YSc5N6 in Cmmm, (010)-oriented surface, 6.8 Å slab by r2SCAN → surface formation energy 1.52 J/m2